DFT-PBEsol gives TiAl2BaO6 (R3, No. 146) (R3 ordered phase, 33% dissimilar pairs) an energy difference ΔE with respect to the R-3 arrangement having 67% dissimilar-atom pairs of 54.60 meV per atom.
SCAN predicts that Ag2TeCl6 (R3, No. 146) (R3 ordered phase, 33% dissimilar pairs) (remark: doubtful: it includes the strain energy of another functional's geometry) has an energy difference ΔE with respect to the R-3 arrangement having 67% dissimilar-atom pairs of 44.05 meV per atom.
TM predicts that BaGa2GeO6 (R-3) (R-3 order with 33% unlike pairs) (remark: doubtful: it includes the strain energy of another functional's geometry) has an energy difference ΔE with respect to the R-3 arrangement having 67% dissimilar-atom pairs of 83.62 meV per atom.